First-principles data

With binary-encounter-Bethe (BEB) theory on Hartree-Fock orbitals with an ωB97M-V threshold, we obtain for gaseous ZnEt2(AsH3) (name: (arsine)diethylzinc) (remark: not checked against measurements) an electron-impact ionization rate constant (Maxwellian EEDF, T$_e$ = 2 eV) of 6.3e-16 m³/s, an electron-impact ionization rate constant (Maxwellian EEDF, T$_e$ = 3 eV) of 4.6e-15 m³/s, an electron-impact ionization rate constant (Maxwellian EEDF, T$_e$ = 5 eV) of 2.8e-14 m³/s and an electron-impact ionization rate constant (Maxwellian EEDF, T$_e$ = 10 eV) of 1.4e-13 m³/s. Calculations on the reaction MoO2F2* → MoO2F* + F* on Mo(110) precovered with 10.7 H per nm² (1.12 nm² cell) with rev-vdW-DF2 (remark: this method missed its lab check on clean surfaces' barriers) yield an activation energy (E$_a$) relative to the adsorbed reactant state of 0.44 eV, an E$_{TS}$ − E(gas-phase reactant) of -3.13 eV and a ΔE$_{TS}$ relative to the clean surface (gas-phase reference for both) of 0.47 eV. With r2SCAN meta-GGA, we obtain for a Zn atom (bonded to 4 O; 3.61 Å from the defect) at interstitial H (charge -1; as H on metal; nearest metals Zn at 1.7 Å, Zn at 1.8 Å, Zn at 2.6 Å, Zn at 3.3 Å and Zn at 3.3 Å) in amorphous Ga-Zn oxide (Ga:Zn = 1:5) (remark: not checked against measurements; a learned potential made the glass; usually not the lowest form at this charge; without the cell's charged background, about 0.2 eV higher per unit of positive charge; with the core hole its sign may differ) a Zn 1s binding energy shift in the initial-state approximation, relative to the Zn mean in the pristine film of 0.16 eV and a ΔE$_B$(Zn 1s, initial state) with respect to the same site in the defect-free cell of -0.02 eV. Calculations on V$_{\mathrm{Cu}}$ migration in cubic Cu (Fm$\bar{3}$m) (self-diffusion) with optB86b-vdW on r2SCAN geometries yield an activation energy of diffusion with equilibrium vacancies of 1.87 eV. With r2SCAN+rVV10, we obtain for the removal of one surface atom as H2O(g) on rearranged, otherwise clean β-Ga$_2$O$_3$(010) slab with HBr adsorbed at an areal density of 2.9 nm⁻² (1.37 nm² cell) (remark: not checked against measurements; an upper bound) a ΔE$_{removal}$ at the most favorable site found, with any ligands drawn from the surface of 2.08 eV. With r2SCAN on HSE06 geometries, we obtain for a C$_{\mathrm{O}}$ center in monoclinic ZrO$_2$ (P2$_1$/c) (charge +2, spin 1, on the O site with 3 Zr at a mean 2.09 Å, about C1 symmetry, nucleus: O with 3 Zr at 2.04 to 2.14 Å, 2.71 Å from the atom with the most spin) (remark: this charge is never the stable one; the ground state is unsure; in a test radical the isotropic part was over 25% off the all-electron value) a ¹⁷O isotropic hyperfine coupling constant of -10.3 MHz and a ¹⁷O anisotropic HFCC A$_{aniso}$ (A∥ = A$_{iso}$ + 2A_aniso) of -4.24 MHz. Calculations on the reaction SiCl3* + H* → SiCl2* + HCl(g) (elimination from an adsorbed fragment; the group's Cl leaves with the other site's H, and its Si atom bonds to that site) at two bonded surface atoms (Ge-SiCl3 and Ge-H) on otherwise H-covered Si(110) (1.25 nm² cell) with r2SCAN+rVV10 (remark: the saddle may be that of another motion; so low a frequency is only rough) yield a lower limit on ν$_i$ of the TS imaginary mode of 25 cm⁻¹. With RPBE-D3//r2SCAN+rVV10, we obtain for SiHMe3 adsorbed on a free monolayer of h-BN (coverage 0.74 per nm², intact) (remark: not checked against measurements) an electronic adsorption energy ΔE$_{ads}$, exothermic negative of -0.34 eV.